Simulation summary

| Compound | Space group | Case | Functional | Mean atomic volume [Å^3/atom] |
|---|---|---|---|---|
| InGaAl₂P₄ | P-4m2 | periodic 2/2 multilayer | GFN1-xTB (tight binding) | 22.7 |